Compound	Symmetry	System	Functional	Remark	Surface energy [J/m²]
BiTaO4	Cm	(010) facet, slab thickness = 3.9 Å	HSE06	-	0.52
SrSnS2	Pmn2_1	(110) facet, slab thickness = 11.7 Å	MS-B86bl	doubtful: it includes the strain energy of another functional's geometry	0.57